Computed values

r²SCAN gives Sc2YLuO6 (No. 31) a formation enthalpy of -3.83 eV per atom.

HSE06+D3 predicts that GaSeBr (No. 29) has a formation enthalpy of -0.81 eV per atom.